DFT results

Within r2SCAN, U2RuGa8 (P4/mmm, tetragonal) (remark: metallic, and in good metals electrons carry most of the heat) is found to have a B/G of 1.49, a longitudinal speed of sound of 4.54 km/s, a sound velocity vT (shear mode) of 2.70 km/s, an average sound velocity of 2.99 km/s, a Debye temp. of 336 K and a minimum lattice contribution to the thermal conductivity of 0.79 W/(m K).
Within r2SCAN+rVV10, Fr2CuO2 (I4/mmm, tetragonal) is found to have an occupation n_3d per Cu atom of 9.3, a centroid of the occupied Cu 3d PDOS (EF = 0) of -2.91 eV, an occupation n_2p per O atom of 5.2 and a centroid of the occupied O 2p PDOS (EF = 0) of -2.52 eV.
Within r2SCAN, HfSnAs2 (P-6m2, hexagonal) is found to have an interband imaginary permittivity ε″ at 0.5 eV of 12, an interband imaginary permittivity ε″ at 0.75 eV of 14, an interband imaginary permittivity ε″ at 1 eV of 21, an interband imaginary permittivity ε″ at 1.25 eV of 28, an interband imaginary permittivity ε″ at 1.5 eV of 20 and an interband imaginary permittivity ε″ at 2 eV of 23.
Zr3Ag2Al7 (R-3m, rhombohedral) was studied in r2SCAN, where its ΔEf equals -0.40 eV/atom.
Within HSE06, Yb6IrO12 (R-3) is found to have a calculated Eg^dir of 1.84 eV.
TaVIr2 (P4/mmm, tetragonal) was studied in r2SCAN, where its average Bader volume of Ta equals 12.4 Å^3, its average Bader volume of V equals 9.5 Å^3 and its average Bader volume of Ir equals 18.9 Å^3.
Within r2SCAN+rVV10, MgZnTe2 (R3m) is found to have an elastic shear modulus of 17.5 GPa, a modulus of elasticity of 46.3 GPa, a Poisson ratio of 0.33, a mass per unit volume of 4.66 g/cm3, a K of 44.2 GPa and an A^U of 0.82.
Within r2SCAN, CaFeAuP (P4/nmm) is found to have a DOS at EF of 0.38 per eV per atom.
Within r2SCAN+rVV10, Tl3Pb2Br8 (C2/m, monoclinic) is found to have a DOS at EF with SOC of 0.56 per eV per atom.
Within r2SCAN+U, Ni3Mo2O8(SeO3) (P-1, triclinic) is found to have a B/G of 2.19, a longitudinal speed of sound of 6.21 km/s, a sound velocity vT (shear mode) of 3.31 km/s, an average sound velocity of 3.70 km/s, a Debye temp. of 484 K and a minimum lattice contribution to the thermal conductivity of 1.4 W/(m K).
Sc5Ag3 (P4/mmm, tetragonal) was studied in r2SCAN (remark: metallic, and in good metals electrons carry most of the heat), where its B/G equals 2.16, its longitudinal speed of sound equals 4.77 km/s, its sound velocity vT (shear mode) equals 2.55 km/s, its average sound velocity equals 2.85 km/s, its Debye temp. equals 307 K and its minimum lattice contribution to the thermal conductivity equals 0.72 W/(m K).
Ba2CaIn3Sn4 (P-4m2, tetragonal) was studied in r2SCAN, where its lightness (L*) equals 78, its CIELAB red-green coordinate a* equals 1, its b* value equals 1 and its CIELAB chroma equals 2.